First-principles data

compound, symmetry, functional, remark, energy relative to the composition-weighted average of BeCdSn2As4 and BeCdSn2Sb4 in their I-42m forms [meV/atom]
As2BeCdSb2Sn2, Fmm2, revTPSS, doubtful: it includes the strain energy of another functional's geometry, 21.52